PET-OMat-S (machine-learned potential) gives a neutral Vac$_\text{Ba}$ center (15-fold site) in Ba$_6$Mg$_7$ (space group R-3m, no. 166) (Mg-rich case, periodic cell with 26 atoms) an energy of formation of 0.70 eV.
r²SCAN predicts that the (11-20) facet of Ti$_2$ZrMoC$_4$ (space group R3m, no. 160) (4.7 Å slab) has an average DOS within approximately ±0.2 eV of the Fermi level of 0.470 states/eV per atom.
mBEEF predicts that the (010) facet of SnTaNbO$_6$ (space group Cm, no. 8) (7.7 Å slab) has a VBM depth below vacuum of 6.64 eV.
DFT-LDA predicts that a neutral Br vacancy (site 1 of 3) in AgPbBr3 (space group Pm) (35-atom cell) has a theoretical width of the largest electronic gap close to E$_F$ of 1.081 eV and a theoretical occupied-unoccupied gap of 0.349 eV.